First-principles data

HSE06//r²SCAN+rVV10 gives the reaction Cl(surface) + 1/2 F2(g) → F(surface) + 1/2 Cl2(g) on mixed Cl/F-terminated Ge(100)-(2×1), made from the one-Cl-per-dimer-atom surface by replacing 3.1 Cl per nm² with F (in-plane supercell area: 1.28 nm2) (remark: r2SCAN+rVV10 missed its lab check on metals) a mean ΔE$_{rxn}$ from zero up to this coverage of -1.60 eV.